Computed values

At the rev-vdW-DF2 level, an ordered monolayer of the alcohol C10H5F17O (R-OH → RO* + H*, R = 1H,1H,2H,2H-perfluorodecyl, H* on a surface anion) on clean (10-10) facet of AlN (molecular coverage 3.24 nm⁻², 1 per periodic cell) (remark: this kind of calculation missed its lab check) shows a ML thickness (top atom of uncoated substrate to top atom of film, leaving out H) of 12.9 Å. At the rev-vdW-DF2 level, an ordered monolayer of the thiol C10H5F17S (R-SH → RS* + ½ H2, R = 1H,1H,2H,2H-perfluorodecyl) on adsorbate-free Cu(110) surface (molecular coverage 3.19 nm⁻², 2 per periodic cell) (remark: this kind of calculation missed its lab check; without the metal adatoms that real thiolates bind) shows a ML thickness (top atom of uncoated substrate to top atom of film, leaving out H) of 12.5 Å. According to rev-vdW-DF2, an ordered monolayer of the alcohol C4H10O (R-OH → RO* + H*, R = butyl, H* on a surface anion) on clean (110) facet of RuO2 (molecular coverage 5.1 nm⁻², 2 per periodic cell) (remark: this kind of calculation missed its lab check; r2SCAN+rVV10's magnetism here may be an artefact; protons moved, so the layer isn't quite the equation's product; without spin, though the layer may be magnetic) has a ML thickness (top atom of uncoated substrate to top atom of film, leaving out H) of 5.3 Å. At the rev-vdW-DF2 level, an ordered monolayer of the thiol C11H22S (R-SH → RS* + ½ H2, R = undec-10-enyl) on adsorbate-free Al(111) surface (molecular coverage 4.15 nm⁻², 2 per periodic cell) (remark: this kind of calculation missed its lab check) shows a ML thickness (top atom of uncoated substrate to top atom of film, leaving out H) of 12.4 Å. According to rev-vdW-DF2, an ordered monolayer of the carboxylic acid C7HF5O2 (R-COOH → RCOO* + ½ H2, R = pentafluorophenyl) on adsorbate-free Rh(111) surface (molecular coverage 4.02 nm⁻², 2 per periodic cell) (remark: this kind of calculation missed its lab check) has a ML thickness (top atom of uncoated substrate to top atom of film, leaving out H) of 8.3 Å.